Simulation summary

According to r2SCAN's bands fitted to HSE06's (with spin-orbit coupling), Sr2Ti3O8 (C2/m) has a HSE06+SOC band gap of the bands used of 4.47 eV.
At the r2SCAN's bands fitted to HSE06's (with spin-orbit coupling) level, Bi<sub>4</sub>CdSe<sub>7</sub> (#164) shows a HSE06+SOC band gap of the bands used of 0.23 eV.
At the r2SCAN's bands fitted to HSE06's (with spin-orbit coupling) level, SrSnBr<sub>4</sub> (#12) shows a HSE06+SOC band gap of the bands used of 3.25 eV.
At the r2SCAN's bands fitted to HSE06's (with spin-orbit coupling) level, NaTl<sub>3</sub>Te<sub>2</sub> (#12) shows a HSE06+SOC band gap of the bands used of 0.68 eV.
According to r2SCAN's bands fitted to HSE06's (with spin-orbit coupling), 2H-LiNbSe<sub>2</sub> (#194) has a HSE06+SOC band gap of the bands used of 1.00 eV.
At the r2SCAN's bands fitted to HSE06's (with spin-orbit coupling) level, BaZn2Si2O7 (Cmcm) shows a HSE06+SOC band gap of the bands used of 5.27 eV.
According to r2SCAN's bands fitted to HSE06's (with spin-orbit coupling), Cu<sub>2</sub>InGaSeS<sub>3</sub> (#1) has a HSE06+SOC band gap of the bands used of 1.50 eV.
According to r2SCAN's bands fitted to HSE06's (with spin-orbit coupling), SbSiTe3 (R-3) (temperature: 300, bands: hse06, carriers: holes, doping: 19) has a HSE06+SOC band gap of the bands used of 0.66 eV.
According to r2SCAN's bands fitted to HSE06's (with spin-orbit coupling), Ag<sub>2</sub>HgSnTeS<sub>3</sub> (#1) (temperature: 600, bands: hse06, carriers: holes, doping: 19) has a HSE06+SOC band gap of the bands used of 0.89 eV.
At the r2SCAN's bands fitted to HSE06's (with spin-orbit coupling) level, CaCdSeS (#156) shows a HSE06+SOC band gap of the bands used of 1.65 eV.
According to r2SCAN's bands fitted to HSE06's (with spin-orbit coupling), ZnIn<sub>2</sub>Te<sub>4</sub> (#82) has a HSE06+SOC band gap of the bands used of 1.41 eV.
According to r2SCAN's bands fitted to HSE06's (with spin-orbit coupling), Lu<sub>6</sub>UO<sub>12</sub> (#148) has a HSE06+SOC band gap of the bands used of 3.48 eV.